Calculated properties

| Compound | Case | Method | Remark | Result |
|---|---|---|---|---|
| TaHCl<sub>4</sub> on the Al-terminated (110) surface of Al<sub>3</sub>Ta | - | rev-vdW-DF2 | - | closest Ta(ads)–Al(surf) contact 2.79 Å; shortest Ta(adsorbate)–Ta(surface) bond length 2.90 Å; closest Cl(ads)–Al(surf) contact 2.32 Å; closest H(ads)–Al(surf) contact 1.72 Å; longest Ta-Cl bond length in the adsorbate 2.60 Å; d(Ta–H) in the adsorbate 1.84 Å |
| reaction Ru(CH3C(CH)CHC(CH2)CH3)(EtCp)* → Ru(EtCp)* + CH3C(CH)CHC(CH2)CH3* on Ru(0001) | - | optB88-vdW//rev-vdW-DF2 | the same calculation in rev-vdW-DF2 missed its lab check; the barrier may be far too high, as the path may not begin at the reactant's lowest pose | forward barrier E<sub>a</sub>,fwd, referenced to the adsorbed reactant 0.43 eV |
| gaseous SiMeF⁻ | doublet, anion of: fluoro(methyl)silicon | ωB97X-D3(BJ) | - | zero point energy (ZPE) 1.012 eV; lowest normal-mode frequency (harmonic) 161 cm^-1; largest harmonic wavenumber 3080 cm^-1 |
| Y in place of Al at the 180° domain wall on (11-20) in wurtzite AlN | the armchair inversion boundary, charge 0, one defect per 107 Å² of wall | r²SCAN on r²SCAN+rVV10 geometries | not checked against measurements | trapping energy of the defect at the domain wall, positive if attractive 0.034 eV; defect energy offset between the two domains, magnitude 0.000 eV |